DFT results

1. InSn (Pmmn, no. 59): DFT-PBEsol DOS within ~0.2 eV of EF 0.467 states/eV per atom, directionally averaged bare plasma frequency 9.424 eV, mean ρ0 × λ over crystal directions 7.551 10⁻¹⁶ Ω m²
2. CrB-type NbB (Cmcm): optB88-vdW DOS within ~0.2 eV of EF 0.241 states/eV per atom, mean Fermi velocity ⟨vF⟩ 5.846 10⁵ m/s
3. K2CdSnBi2 (P3m1, no. 156), on the lattice of K2PbSnBi2: HISS DOS within ~0.2 eV of EF 0.103 states/eV per atom
4. V2CSn MAX phase (P63/mmc): DFT-r2SCAN DOS within ~0.2 eV of EF 0.682 states/eV per atom
5. Ti5MoCo4 (P4/mmm, no. 123), -0.75% biaxial strain in the (110) plane: DFT-PBEsol DOS within ~0.2 eV of EF 0.983 states/eV per atom, strain-induced change in total energy 1.073 meV per atom, average in-plane stress (tensile positive) -2.021 GPa
6. NbAgCo3Ni (R3m), +1.5% biaxial strain in the (0001) plane, other dimensions held: MS0 DOS within ~0.2 eV of EF 0.596 states/eV per atom, spin polarization near EF -0.94 %, maximum local spin moment 1.446 Bohr magnetons
7. HgSnSe (Cmme, no. 67), +1% biaxial strain in the (001) plane: DFT (LDA) DOS within ~0.2 eV of EF 0.128 states/eV per atom, strain-induced change in total energy 2.106 meV per atom, average in-plane stress (tensile positive) 1.324 GPa
8. scandium monogermanide (Cmcm, no. 63), -0.8% biaxial strain in the (001) plane: DFT-r2SCAN DOS within ~0.2 eV of EF 0.473 states/eV per atom, mean Fermi velocity ⟨vF⟩ 4.758 10⁵ m/s, strain-induced change in total energy 1.537 meV per atom, average in-plane stress (tensile positive) -1.735 GPa
9. Ta5Cr (P4/mmm): DFT-HSE06 DOS within ~0.2 eV of EF 0.961 states/eV per atom
10. CuC2N2Te2 (P-1, no. 2): LDA+U DOS within ~0.2 eV of EF 0.101 states/eV per atom
11. IrCu2 (P-62m, no. 189): DFT-PBEsol DOS within ~0.2 eV of EF 0.642 states/eV per atom, VRH shear modulus G 33.68 GPa, aggregate Young's modulus Y (VRH) 96.09 GPa, C11 277.7 GPa, C12 203.3 GPa, C13 143.4 GPa
12. Nb2VMo (F-43m, no. 216): SCAN DOS within ~0.2 eV of EF 1.176 states/eV per atom, mean Fermi velocity ⟨vF⟩ 4.955 10⁵ m/s
13. Ta2InC (R3m, no. 160), on the lattice of Hf2InC: DFT-r2SCAN DOS within ~0.2 eV of EF 0.405 states/eV per atom, mean Fermi velocity ⟨vF⟩ 4.821 10⁵ m/s
14. Mo6RuAl (Pm-3, no. 200): DFT-HSE06 (remark: doubtful: the average over energy may be far from the value at the Fermi level itself, and can even change the other way) DOS within ~0.2 eV of EF 0.941 states/eV per atom
15. Y2N (I41/amd): vdW-DF-cx DOS within ~0.2 eV of EF 0.953 states/eV per atom
16. W2TaMo3 (P4mm, no. 99), on the lattice of Ti2TaMo3: HSEsol DOS within ~0.2 eV of EF 0.370 states/eV per atom
17. In2Al2AsSb3 (R3m), on the lattice of In2Al2PSb3: GAM DOS within ~0.2 eV of EF 0.041 states/eV per atom
18. Cu2Si (Immm): r²SCAN-L DOS within ~0.2 eV of EF 0.270 states/eV per atom, mean Fermi velocity ⟨vF⟩ 8.470 10⁵ m/s
19. MgCd3 (I4/mmm, no. 139): r²SCAN+D3(BJ) DOS within ~0.2 eV of EF 0.344 states/eV per atom
20. LuPtGe3 (I4mm, no. 107): DFT-r2SCAN DOS within ~0.2 eV of EF 0.272 states/eV per atom, directionally averaged bare plasma frequency 4.947 eV, unscreened plasma energy in the basal plane 5.667 eV, Drude plasma energy ħω_p along the c axis 3.034 eV, mean ρ0 × λ over crystal directions 18.00 10⁻¹⁶ Ω m², ρλ figure of merit for basal-plane transport 14.23 10⁻¹⁶ Ω m²
21. TaGeP (P4/nmm): WC DOS within ~0.2 eV of EF 0.240 states/eV per atom
22. SbPSe (Immm): DFT-PBEsol DOS within ~0.2 eV of EF 0.674 states/eV per atom
23. AlB2-type scandium diboride: MS0 DOS within ~0.2 eV of EF 0.285 states/eV per atom, mean Fermi velocity ⟨vF⟩ 6.119 10⁵ m/s
24. In3Al2N3P2 (R3m, no. 160), on the lattice of Ga3Al2N3P2: DFT-PBEsol DOS within ~0.2 eV of EF 0.093 states/eV per atom
25. Ta2CoAl3 (R-3m), at 10 GPa: DFT (LDA) DOS within ~0.2 eV of EF 0.730 states/eV per atom
26. BaCo2Ge2 (I4/mmm, no. 139): DFT-r2SCAN DOS within ~0.2 eV of EF 0.342 states/eV per atom
27. Mg4RhCu (P4/mmm): r²SCAN+SOC DOS within ~0.2 eV of EF 0.270 states/eV per atom
28. BaLaO (P4/nmm, no. 129): HSE12s DOS within ~0.2 eV of EF 0.979 states/eV per atom, VRH shear modulus G 10.93 GPa, aggregate Young's modulus Y (VRH) 28.08 GPa, C11 58.22 GPa, C12 0.79 GPa, C13 11.98 GPa
29. η-AuSn4 (Ccce, no. 68), +1.6% uniaxial strain along [100], other dimensions held: optB88-vdW DOS within ~0.2 eV of EF 0.463 states/eV per atom
30. Ti4RuAg (P4/mmm, no. 123): optPBE-vdW DOS within ~0.2 eV of EF 0.612 states/eV per atom
31. Zr2CoIr3In2 (C222, no. 21), +3% biaxial strain in the (010) plane: DFT-HSE06 DOS within ~0.2 eV of EF 0.219 states/eV per atom, spin polarization near EF 54.67 %, maximum local spin moment 1.796 Bohr magnetons, strain-induced change in total energy -120.8 meV per atom, average in-plane stress (tensile positive) 1.058 GPa
32. Sn2CSi (R3m, no. 160): DFT-r2SCAN (remark: doubtful) DOS within ~0.2 eV of EF 0.345 states/eV per atom